Compound  Space group  Case  Method  Remark  Density of states within about 0.2 eV of the Fermi level [states/eV per atom]
tetragonal ScTaMnCo(110)  P4mm  thickness t = 4.3 Å  r2SCAN  doubtful  1.013
MgAl  -  slab cut parallel to the (11-20) plane, ~9 Å slab cut parallel to {110} of the cubic parent structure, with Zn occupying the outermost Mg sites  PBE  doubtful  0.399